Computed values

crystal & system & functional & remark & result \\
\hline
hydroxylated α-Al2O3(0001), with 15.3 bridging OH per nm² & C atom (in C8H17Cu2N2; bonded to 2 N and C) of the adsorbed product of the step O-H* + [Cu(iPr-amd)]2 → O-Cu2(iPr-amd)* + HiPr-amd (iPr-amd = N,N'-diisopropylacetamidinato), coverage 0.73 per nm² & r2SCAN+rVV10 & the product may have lower forms & d(C–N) 1.33 Å; bond length d(C-C) 1.51 Å; vertical position with respect to the top non-H surface atom prior to adsorption 4.1 Å \\
clean NiSi(010) slab (Miller indices referred to the Pnma cell with b shortest) & C atom (bonded to N and 3 C) of intact adsorbed tBuNH2, areal coverage of 0.89 per square nanometer & r2SCAN+rVV10 & the thin slab distorts; the surface is metastable, as it has a lower form & d(C–N) 1.52 Å; shortest C–C bond length 1.52 Å; maximum C–C bond length 1.53 Å; vertical position with respect to the top non-H surface atom prior to adsorption 3.0 Å \\
germanium-I & C substitutional neighboring a N substitutional, charge state -3, C1 symmetry, experimental lattice parameters & RPBE & - & C-N bond distance at the defect in the 64-site cell with one k-point 1.246 Å \\